DFT results

1. fluorine–nitrogen-vacancy complex in the vicinity of the Si(001)–Si<sub>3</sub>N<sub>4</sub> interface, 0.1 Å into the Si from interface 1: HISS (remark: one site in one model; not checked against measurements) passivation reaction energy (negative if exothermic) exchanging atoms with F2 molecules (Fermi level at mid-gap of Si) -5.19 eV, passivation reaction energy (negative if exothermic) from HF, releasing 1/2 H2 (Fermi level at mid-gap of Si) -2.15 eV